## h-boron nitride, (V_B + V_N) complex, at the measured lattice, charge -1, spin 1/2, about C2v symmetry, nucleus: N with 3 B at 1.44 to 1.50 Å, 2.48 Å from the atom with the most spin, mean of 2 alike
PBEsol on HSE06 geometries results
isotropic hyperfine parameter A_iso of ¹⁴N: 8.88 MHz
dipolar hyperfine coupling T of ¹⁴N (A∥ = A_iso + 2T): 1.35 MHz
¹⁴N nuclear quadrupole coupling constant: 0.22 MHz
integrated spin magnetization in the atom's Voronoi volume: 0.022 electrons

## beta-silicon nitride [P63/m], point defect N_Si, charge +2, spin 1/2, about Cs symmetry, nucleus: N with 3 Si at 1.72 to 1.76 Å, 2.77 Å from the atom with the most spin, mean of 2 alike
DD-PBE0 on HSE06 geometries results
isotropic hyperfine parameter A_iso of ¹⁴N: 6.57 MHz
dipolar hyperfine coupling T of ¹⁴N (A∥ = A_iso + 2T): 3.73 MHz
¹⁴N nuclear quadrupole coupling constant: -1.91 MHz
integrated spin magnetization in the atom's Voronoi volume: 0.064 electrons

## AlN (aluminum nitride), point defect V_N, charge -2, spin 1/2, about Cs symmetry, nucleus: N with 4 Al at 1.87 to 2.02 Å, 2.02 Å from the atom with the most spin, mean of 2 alike
PBEsol on HSE06 geometries results
isotropic hyperfine parameter A_iso of ¹⁴N: 15.4 MHz
dipolar hyperfine coupling T of ¹⁴N (A∥ = A_iso + 2T): 1.22 MHz
integrated spin magnetization in the atom's Voronoi volume: 0.031 electrons

## GaN (gallium nitride), point defect O_i, charge -1, spin 1/2, about Cs symmetry, nucleus: N with 4 Ga at 1.91 to 2.00 Å, 2.55 Å from the atom with the most spin
DD-PBE0 on HSE06 geometries results
remark: this charge is never the stable one
isotropic hyperfine parameter A_iso of ¹⁴N: 26.2 MHz
dipolar hyperfine coupling T of ¹⁴N (A∥ = A_iso + 2T): 4.79 MHz
¹⁴N nuclear quadrupole coupling constant: -0.54 MHz
integrated spin magnetization in the atom's Voronoi volume: 0.092 electrons

## sinoite (disilicon dinitride oxide), (B_Si + V_O) complex, charge 0, spin 1/2, about C1 symmetry, nucleus: N with 3 Si at 1.72 to 1.74 Å, 1.74 Å from the atom with the most spin
DD-PBE0 on HSE06 geometries results
isotropic hyperfine parameter A_iso of ¹⁴N: 27.4 MHz
dipolar hyperfine coupling T of ¹⁴N (A∥ = A_iso + 2T): 4.40 MHz
¹⁴N nuclear quadrupole coupling constant: -2.06 MHz
integrated spin magnetization in the atom's Voronoi volume: 0.086 electrons

## quartz (silica) [P3221], (N_O + N_O) complex, charge -1, spin 1/2, about C1 symmetry, nucleus: N with 2 Si at 1.67 Å, part of the defect and with the most spin
HSE06 results
remark: HSE06, which gave the structure, may spread the hole too far
isotropic hyperfine parameter A_iso of ¹⁴N: 17.6 MHz
dipolar hyperfine coupling T of ¹⁴N (A∥ = A_iso + 2T): 28.5 MHz
¹⁴N nuclear quadrupole coupling constant: 3.78 MHz
asymmetry of the EFG tensor: 0.63
integrated spin magnetization in the atom's Voronoi volume: 0.592 electrons
s contribution to the site's PAW-sphere spin magnetisation: 0.014 electrons

## diamond cubic Si [Fd-3m], Sb on Si's site next to interstitial N, charge +1, spin 1/2, about Cs symmetry, nucleus: N with 3 Si at 1.73 to 1.77 Å, part of the defect, 1.73 Å from the atom with the most spin
HSE06 results
remark: sensitive to the k-mesh; rough, as it's sensitive to the k-mesh
isotropic hyperfine parameter A_iso of ¹⁴N: 4.20 MHz
dipolar hyperfine coupling T of ¹⁴N (A∥ = A_iso + 2T): 1.05 MHz

## zircon (ZrSiO4), point defect N_O, charge 0, spin 1/2, about Cs symmetry, nucleus: N with 1 Si at 1.71 Å and 2 Zr at 2.19 to 2.28 Å, part of the defect and with the most spin
DD-PBE0 on HSE06 geometries results
isotropic hyperfine parameter A_iso of ¹⁴N: 21.6 MHz
dipolar hyperfine coupling T of ¹⁴N (A∥ = A_iso + 2T): 38.5 MHz
¹⁴N nuclear quadrupole coupling constant: 6.03 MHz
integrated spin magnetization in the atom's Voronoi volume: 0.870 electrons